DFT results

CeScI6 (P-31m) by r²SCAN+rVV10 => electron density of states mass 4.7 m_e, effective density of conduction states at 300 K 2.5e+20 per cm³, distance to the next conduction band of its spin 0.19 eV, distance to the conduction bottom of the other spin 0.11 eV, hole density of states mass 16 m_e, effective density of valence states at 300 K 1.6e+21 per cm³